First-principles data

When rhombohedral YScGa₂O₆ [R3] is calculated with HSEsol (remark: doubtful: it includes the strain energy of another functional's geometry), the E_mix (ref. YGaO₃ and ScGaO₃, both R32) is -13.02 meV per atom.